{"formula": "P on Si's site with added H near the interface of HfO2/SiO2 on Si(001)", "case": "7.2 Å deep in Si, interface 1, top SiO₂/Si(001) interface", "xc": "HSE06", "remark": "one site in one model; the passivant doesn't stay bonded at the defect; not checked against measurements", "energy gained on binding H from an interstitial site 6.5 Å deep in the Si (positive if bound), with EF at the Si valence-band maximum [eV]": -0.33, "binding energy relative to interstitial H at a depth of 6.5 Å in the Si (positive if bound) with the Fermi level at Si midgap [eV]": 0.20, "BE vs. interstitial H at depth 6.5 Å in Si (EF at Si CB edge, positive = bound) [eV]": 0.65}